* CsV<sub>2</sub>F<sub>6</sub> (space group P6<sub>3</sub>/mmc): r²SCAN+U volume per atom 16.7 Å³ per atom
* Tl<sub>3</sub>Bi<sub>2</sub>Mn<sub>2</sub>Cl<sub>13</sub> (space group P1): DFT (r2SCAN) computed E<sub>g</sub>^dir 2.79 eV
* Ta6Co16Si7 (space group Fm-3m): DFT (r2SCAN) volume per atom 11.9 Å³ per atom
* SrLaCuFeO<sub>5</sub> (space group P4mm): r²SCAN+U volume per atom 13.1 Å³ per atom